First-principles data

We ran PBEsol on a (11$\bar{2}$0)-oriented surface of SSeZn$_2$ (P3m1, No. 156) (7.8 Å film) and found that its surface formation energy is 0.39 J m-2.
When a sheet of TiSSe (P63mc) (1 layer) is calculated with LDA (remark: doubtful: it includes the strain energy of another functional's geometry), the heat of formation is -1.25 eV per atom.
When a (11$\bar{2}$0)-oriented surface of SrZrO$_2$ (strontium zirconium oxide) (R3m, No. 160) (7.3 Å film) is calculated with r2SCAN, the surface formation energy is 0.52 J m-2.
We ran PBEsol on a (110)-oriented surface of GeNiSi (F$\bar{4}$3m, No. 216) (3.9 Å film) and found that its mean density of states in a window of roughly ±0.2 eV centred on E$_F$ is 0.394 states/eV per atom.
When a 2D form of 1T-CrTe$_2$ (5 layers) is calculated with vdW-DF-C09, the total magnetic moment per atom is 0.81 μB/atom.
We ran r2SCAN on As substituting for Si in Ge3Si (P3m1) (1 in 9) and found that its theoretical electronic gap between occupied and empty levels is 0.000 eV.
When a (11$\bar{2}$0)-oriented surface of Mg$_3$STe$_2$ (P$\bar{3}$m1, No. 164) (10.0 Å film) is calculated with revPBE+D3(BJ) (remark: doubtful: it includes the strain energy of another functional's geometry), the surface formation energy is 0.96 J m-2.
When a (11$\bar{2}$0)-oriented surface of AsGa$_2$Sb (P3m1, No. 156) (6.3 Å film) is calculated with SevenNet-l3i5 (machine-learned potential), the surface formation energy is 0.41 J m-2.
When a (11$\bar{2}$0)-oriented surface of intermetallic W$_2$Ag (P$\bar{3}$m1, No. 164) (9.3 Å film) is calculated with r2SCAN (remark: doubtful: it includes the strain energy of another functional's geometry), the surface formation energy is 2.45 J m-2.
We ran rev-vdW-DF2 on CaCd2C3N6 (C2/m) and found that its harmonic mean of the directional hole effective masses is 1.343 m0 and its alloy formation enthalpy from the R$\bar{3}$m parent compounds CaCN$_2$ and CdCN$_2$ is 0.793 meV per atom.
When Y$_3$ScO$_6$ (yttrium scandium oxide) (R3, No. 146) is calculated with r2SCAN, the theoretical widest band gap in the vicinity of the Fermi level is 5.125 eV and the theoretical electronic gap between occupied and empty levels is 5.125 eV.
We ran PBEsol on a (0001)-oriented surface of ilmenite-type O$_3$SnZn (4.7 Å film) and found that its average distance from each atom to its closest neighbor is 1.928 angstrom, its distance between the top and bottom atomic planes of the slab is 2.792 angstrom and its minimum interatomic distance is 1.893 angstrom.
When a (101)-oriented surface of CuAl2-type NiZr$_2$ (4.1 Å film) is calculated with PBE, the electron work function is 3.55 eV.
When chromium substituting for niobium (Cr$_\text{Nb}$) in TaNbC$_2$ (tantalum niobium carbide) (R$\bar{3}$m, No. 166) (1 in 7) is calculated with LDA, the cell parameter a is 3.118 angstrom, the cell parameter along the c axis is 15.25 angstrom, the average distance from the impurity site to the 6 nearest atoms is 2.172 angstrom and the change in cell volume per atom is -1.434 %.
When InAl$_5$N$_6$ (indium aluminum nitride) (R3, No. 146) is calculated with HSE06@PBE, the theoretical VBM–CBM gap is 4.20 eV.
When intermetallic FeCoPt$_2$ (Pmmm, No. 47) is calculated with PBE, the mean atomic volume is 13.2 Å^3/atom.